Pbca HfO2(010) on P3221 SiO2(10-10)
functional: r2SCAN+rVV10
smallest cross-interface atomic separation: 1.64 angstrom

hexagonal C(0001)/InOF(100) stack
functional: r2SCAN+rVV10
smallest cross-interface atomic separation: 2.67 angstrom
potential step due to the interface dipole: -1.92 eV